CCSD(T)//ωB97X-D3(BJ) predicts that the gas-phase insertion CuCl + SiH2 → Cu(SiH2Cl) (remark: the same calculation in ωB97M-V missed its lab check on transition metals' reaction enthalpies) has a reaction enthalpy at 298 K of -246.3 kJ/mol.
rev-vdW-DF2//r²SCAN+rVV10 gives the reaction SiH4(g) → SiH3* + H* (dissociative adsorption; SiH3 goes to the Al atom and H to the N atom) at two top atoms that surface each other across a trough (bare Al and bare N) on bare AlN(10-10) surface (A = 1.23 nm² per surface cell) (remark: not checked against measurements) an adsorption energy before reaction (negative if bound) of -0.48 eV and a reaction energy (from the separated reactants to the product) of -1.46 eV.
ωB97M-V//ωB97X-D3(BJ) predicts that the gas-phase ion-pair formation e⁻ + TaMe3 → TaMe2⁺ + CH3⁻ + e⁻ (remark: not checked against measurements; a ground state's spin is unsure; spin-contaminated) has a thermochemical threshold energy at 0 K of 9.71 eV.
ωB97M(2) with measured sublimation enthalpies gives the overall reaction Rh(CH2CHCH2)(CO)2(g) + (1/4) H2O(g) → Rh(s) + (11/12) CH3CHCH2(g) + (9/4) CO(g) (remark: the same calculation in ωB97M-V missed its lab check) a reaction enthalpy at 298 K of 0.50 eV.
r²SCAN predicts that an O atom (bonded to 3 Ga; 3.96 Å from the defect) (the higher in coupling of 2 such) at an O vacancy (charge +2; the missing O was bonded to 3 Ga; nearest metals Ga at 1.7 Å, Ga at 2.0 Å, Ga at 2.0 Å, Ga at 3.0 Å and Ga at 3.5 Å) in non-crystalline Ga2O3 (remark: such values missed their lab check; a learned potential made the glass; includes a lasting rearrangement of the glass) has a quadrupole coupling C_Q of ¹⁷O of 7.42 MHz and a field-gradient asymmetry η of 0.31.
r²SCAN gives scandium-doped wurtzite GaN (33.3% of cation sites) ((0001) film with εxx = εyy = -1% in the film plane, one Ga32Sc16N48 SQS supercell, all dipoles reversed together via the layered hexagonal structure) a spontaneous polarization (half the charge switched along c) of 121.6 μC/cm².
r²SCAN+rVV10 predicts that the etch step *TaCl3 + *Cl → TaCl4(g) (the Ta is an adatom, and takes Cl from the terrace) on Ta(110) whose terrace holds 0.8 Cl atoms per nm² (surface area of 1.23 nm² per cell) (remark: its electronic state is in doubt) has a zero-point correction to the activation barrier of -0.01 eV.
optB88-vdW//rev-vdW-DF2 predicts that Al(CH2CHCH2)(CH3)2 on Al/Ni-terminated NiAl(110) (remark: the same calculation in rev-vdW-DF2 missed its lab check) has an adsorption energy (negative if bound) of -1.30 eV and a formation energy (against Al(s), CH4(g) and H2(g)) of 3.10 eV.
rev-vdW-DF2 gives Cu_3 on H-terminated α-cristobalite SiO2(101) (Si-H density 4.9 nm⁻²) (putative global minimum, unreacted with the surface) (remark: the same calculation in r2SCAN+rVV10 missed its lab check; rests on an intact structure that is metastable against reacting with the surface; the flat form may be barely stable, or a saddle) a binding energy per atom against isolated adatoms (positive if bound) of 1.30 eV, an energy to detach one atom as an isolated adatom of 1.46 eV, an energy per atom relative to the bulk metal of 2.13 eV and a binding energy per atom against free atoms (positive if bound) of 1.47 eV.
r²SCAN gives nitrogen at the coincidence-lattice interface of copper (111) with the tantalum-terminated (0001) face of WC-type TaN (0.66 nm² of interface per solute atom, surface cell ratio 4:3, relative rotation 30°, residual TaN strain -0.6% / -0.6%) (remark: this method missed its lab check; an idealized interface, with no sites tried inside the TaN; the host has moments that may be an artifact; the conductor would break within itself first) a Rice-Wang change in the work of separation per solute atom (negative if embrittling) (solute on the Cu fracture surface) of 2.10 eV and a change in the work of separation per area (solute on the Cu fracture surface) of 0.51 J/m².
r²SCAN+rVV10//rev-vdW-DF2 gives the decomposition of chemisorbed or physisorbed CH3NHCH2 to surface-bound CH3NHCH and H on Al/Co-terminated CoAl(110) (remark: not checked against measurements; the slab's lower magnetic state isn't used) a reaction energy (each species adsorbed separately) of -0.48 eV.
r²SCAN predicts that wurtzite-structure AlN containing 25 at.% magnesium and 25 at.% tin relative to total cations (zero stress, one Al24Mg12Sn12N48 special quasirandom structure (SQS)) (remark: not checked against measurements) has a lattice constant a of 3.268 Å and a lattice constant c of 5.221 Å.
RPBE//rev-vdW-DF2 predicts that the decomposition of chemisorbed or physisorbed AlClF to surface-bound AlCl and F on Al/Rh-terminated RhAl(110) (remark: this method puts whole depositions too far uphill) has a reaction energy (each species adsorbed separately) of 0.57 eV.
transition-state theory on HSE06-D3(BJ)//r²SCAN+rVV10 predicts that the reaction O-H* + MoO2Cl2 → O-MoO2Cl* + HCl at a full inhibitor layer of (dimethylamino)trimethylsilane (bound by SiMe3(NMe2) + H* → SiC3H9* + C2H7N; 2.7 per nm²) on amorphous Al2O3 with 7.2 OH/nm² (10 Pa gas pressure, 1.11 nm² cell) (remark: not checked against measurements; one patch of a glass that a learned potential made; the slab has a lower form; with estimated vibrations) has a Arrhenius activation energy of the reaction from the adsorbed state (400 °C) of 0.86 eV, a log10 of the rate constant of the reaction from the adsorbed state in s⁻¹ (400 °C) of 5.3, a log10 of the reverse rate constant in s⁻¹ (400 °C) of 12.2 and a log10 of the reaction probability per collision (400 °C) of -5.8.
r²SCAN+rVV10 predicts that antipolar orthorhombic (Pbca) HfO2 with La on 6.25% of the cation sites and compensating vacancies on 1.56% of the O sites, with the dopants filling adjacent cation planes in turn, normal to the polar phase's c axis (relaxed lattice, Hf30La2O63 simulation cell) has an effective coordination number of La of 6.0, a mean bond length of La of 2.357 Å, an effective coordination number of Hf of 6.8, a mean bond length of Hf of 2.135 Å, an effective coordination number of O of 3.4 and a mean bond length of O of 2.139 Å.
r²SCAN gives a Zn atom (bonded to 4 O; 2.72 Å from the defect) at an O vacancy (charge +2; the missing O was bonded to 3 In; nearest metals In at 2.2 Å, In at 2.5 Å, Ga at 2.7 Å, Zn at 2.7 Å and Zn at 2.8 Å) in a-In–Ga–Zn–O with cation ratio In:Ga:Zn = 2:1:1 (remark: such values missed their lab check; a learned potential made the glass; includes a lasting rearrangement of the glass) a quadrupole coupling C_Q of ⁶⁷Zn of 27.6 MHz and a field-gradient asymmetry η of 0.34.
harmonic transition-state theory on RPBE//rev-vdW-DF2 gives c-[C(CCH)CHCHCHCHCH]* + O* → c-[C(CCH)CCHCHCHCH]* + OH* on Mo(110) a log10 of the forward rate constant in s⁻¹ (200 °C, per site at unit coverages) of -5.4, a log10 of the forward rate constant in s⁻¹ (300 °C, per site at unit coverages) of -2.2, a log10 of the forward rate constant in s⁻¹ (400 °C, per site at unit coverages) of 0.1 and a log10 of the backward rate constant in s⁻¹ (300 °C, per site at unit coverages) of 9.0.
PBE0-D3(BJ) gives the gas-phase reaction ZrCl3(OEt) → ZrCl3(OH) + C2H4 (remark: not checked against measurements) an activation enthalpy at 298 K (one step) of 251.9 kJ/mol and an activation entropy at 298 K and 1 bar (one step) of 4 J/(mol K).
PBEsol ΔSCF on HSE06 geometries predicts that a Si atom (bonded to 3 O at 1.67 to 1.78 Å and 2 C at 1.95 to 2.09 Å; bonded to the added C; 1.2 Å into the amorphous SiO2 from the interface at the C face (000-1) of 4H-SiC) at interstitial C (charge -1; spin moment 1 μB; 0.4 Å into the amorphous SiO2 from the interface at the C face (000-1) of 4H-SiC) in a stack of 4H-SiC with SiO2 films on its polar faces (model 3) (remark: atoms' shifts narrowly missed their lab check; one small model of the interface; a lower structure may be missing; the frozen core made Si's shifts 12% too large in test molecules; not converged with the cell's size) has an initial-state part of the Si 2p shift (relative to the same atom without the defect) of -0.80 eV.
HSEsol gives H_i in cuprite (copper(I) oxide) (lowest-energy configuration for each charge state) (remark: not checked against measurements) a lowest principal value of the elastic dipole (positive if it expands the crystal) (charge +1, Fermi level at the valence band top) of 4.1 eV, a middle principal value of the elastic dipole (positive if it expands the crystal) (charge +1, Fermi level at the valence band top) of 5.1 eV and a highest principal value of the elastic dipole (positive if it expands the crystal) (charge +1, Fermi level at the valence band top) of 5.7 eV.
harmonic transition-state theory on r²SCAN+rVV10//rev-vdW-DF2 gives the loss of one O atom from adsorbed RuOF4 to the Ru(0001) surface, leaving RuF4* and O* (remark: the same calculation in rev-vdW-DF2 missed its lab check on barriers; the saddle has no imaginary mode on a rigid slab) a log10 of the forward rate constant in s⁻¹ (200 °C) of 12.5, a log10 of the forward rate constant in s⁻¹ (300 °C) of 12.6, a log10 of the forward rate constant in s⁻¹ (400 °C) of 12.6, a log10 of the backward rate constant in s⁻¹ (300 °C, per site at unit coverages) of 4.3 and a log10 of the reaction probability per collision from the gas (300 °C) of 0.0.
LAK on r²SCAN geometries gives a Ga atom (bonded to 4 O; 3.78 Å from the defect) at interstitial H (charge -1; as H on metal; nearest metals In at 1.8 Å, Zn at 1.9 Å, Ga at 2.7 Å, In at 2.9 Å and In at 3.3 Å) in a-In–Ga–Zn–O with cation ratio In:Ga:Zn = 3:1:1 (remark: such values missed their lab check; a learned potential made the glass; usually not the lowest form at this charge) a quadrupole coupling C_Q of ⁷¹Ga of -13.3 MHz.
r²SCAN predicts that Ru_Zr in Al3Zr (zirconium trialuminide) in I4/mmm (tetragonal D0₂₃ phase, Pearson symbol tI16) has a relaxation volume (200-site supercell) of -9.5 Å³, a distance from the defect atom to the nearest Al atom of 2.51 Å, a displacement of the Ru defect atom from the center of its site of 0.44 Å and a Bader charge of the Ru defect atom of -2.56 e.
HSE06 (relaxed in HSE06) predicts that interstitial O in amorphous In-Ga-Zn oxide (In:Ga:Zn = 3:1:2) (at a site where it rests at charge 0 as a peroxide ion, with O bonded to Ga at 1.95 Å, Zn at 2.38 Å, and O bonded to Zn at 1.98 Å, In at 2.40 Å, In at 2.50 Å) (remark: a learned potential made the glass; not checked against measurements, and a related check on crystals missed; one site in one model; includes a lasting rearrangement of the glass) has a transition level below conduction band (0/-1) of 0.26 eV, a transition level below conduction band (-1/-2) of 1.10 eV, a transition level above valence band (0/-2) of 1.70 eV, a transition level above valence band (0/-1) of 2.12 eV and a transition level above valence band (-1/-2) of 1.28 eV.